Calculated properties

adsorbed NH2 on the Al-terminated ZrAl3(110) slab in the D0₂₃ structure / rev-vdW-DF2 (remark: this method missed its lab check) / E_f (vs. NH3(g), H2(g)) -1.52 eV
C2/Ni2Al3(10-11) (Al-terminated) / RPBE//rev-vdW-DF2 (remark: the same calculation in rev-vdW-DF2 missed its lab check) / E_f (vs. CH4(g), H2(g)) 4.04 eV